With rev-vdW-DF2, we obtain for cubic rhenium(VI) oxide (remark: doubtful) a DOS near EF (about ±0.2 eV) of 0.229 states/eV per atom.

With PBE, we obtain for Lu in P63/mmc a DOS near EF (about ±0.2 eV) of 1.721 states/eV per atom and a mean Fermi speed of 2.966 10⁵ m/s.

With PBEsol, we obtain for intermetallic Li2PtAl in F-43m a DOS near EF (about ±0.2 eV) of 0.338 states/eV per atom, a mean Fermi speed of 8.659 10⁵ m/s, a G_Hill of 41.08 GPa, an isotropic Young's modulus in the Voigt–Reuss–Hill (VRH) scheme of 107.2 GPa, an elastic modulus C11 of 118.5 GPa and an elastic modulus C12 of 78.41 GPa.

Calculations on C15 CaIr2 in Fd-3m (on the lattice of YIr2) with optB86b-vdW yield a DOS near EF (about ±0.2 eV) of 0.979 states/eV per atom.